Q: What does r2SCAN+rVV10//rev-vdW-DF2 give for the dissociation of adsorbed NH3 into adsorbed NH2 and H on Ru(0001) with 1.9 preadsorbed Cp ligands per nm² (slab cell with a surface area of 1.59 nm²) (remark: the same calculation in rev-vdW-DF2 missed its lab check on clean surfaces' barriers; the clean surface's cell may differ in width)?
A: The difference in gas-referenced transition-state energy between the covered and clean surfaces (covered − clean) is 0.27 eV.